Calculated properties

| compound | space group | functional | magnetic moment [μB/atom] |
|---|---|---|---|
| MoReS₃Te | P3m1 | DFT-LDA | 0.00 |